DFT results

hafnon (hafnium(IV) silicate), Fe(Hf) defect, charge -1, spin 5/2, about D2d symmetry, nucleus: Fe with 8 O at 2.07 to 2.32 Å, part of the defect and with the most spin by hybrid DFT (HSE06) (remark: transition-metal guests' couplings missed their lab check; the orbital term is left out, and may be large) => ⁵⁷Fe hyperfine principal value of smallest magnitude -22.0 MHz, ⁵⁷Fe hyperfine principal value of intermediate magnitude -22.0 MHz, largest-magnitude principal component of A(⁵⁷Fe) -22.5 MHz, core spin-polarisation part of the isotropic HFCC a_iso of ⁵⁷Fe -30.9 MHz
beta-gallium sesquioxide (No. 12), (C(O) + Fe(Ga)) complex, charge +3, spin 2, on the Ga site with 6 O at a mean 2.00 Å and the O site with 3 Ga at a mean 1.87 Å, about Cs symmetry, nucleus: Fe with 3 O at 1.97 to 2.15 Å and 1 C at 2.49 Å, part of the defect and with the most spin by hybrid DFT (HSE06) (remark: transition-metal guests' couplings missed their lab check; the orbital term is left out, and may be large) => ⁵⁷Fe hyperfine principal value of smallest magnitude 3.07 MHz, ⁵⁷Fe hyperfine principal value of intermediate magnitude -14.5 MHz, largest-magnitude principal component of A(⁵⁷Fe) -15.9 MHz, core spin-polarisation part of the isotropic HFCC a_iso of ⁵⁷Fe -30.1 MHz